DFT results

vacuum-separated HfO2 (110) slab containing 7 cation planes and constructed from the non-centrosymmetric orthorhombic structure (space group Pca2_1), polar axis [001], no adsorbates; one-shot HSE06 on r2SCAN+rVV10 orbitals and geometries (remark: not checked against measurements; the k-mesh can miss a band edge); ionisation potential referenced to the higher of the two faces' vacuum levels 6.28 eV; IP (surface with the lower vacuum level) 6.16 eV; electron affinity (E_vac − EC), higher-E_vac face 1.53 eV; electron affinity of the surface with the lower vacuum level 1.41 eV; calculated bandgap energy (counting any surface states) 4.75 eV